* 4H-silicon carbide, point defect Hg_Si, 4H polytype, charge +1, spin 3/2, on the hexagonal site of Si, about C3v symmetry, nucleus: Si with 4 C at 1.86 to 1.88 Å, 1.86 Å from the atom with the most spin, mean of 3 alike, the lower in isotropic coupling's size of 2 such: r2SCAN on HSE06 geometries (remark: the isotropic part lacks core polarization) isotropic ²⁹Si hyperfine coupling a 5.64 MHz, axial ²⁹Si hyperfine coupling b (A∥ = a + 2b) -0.24 MHz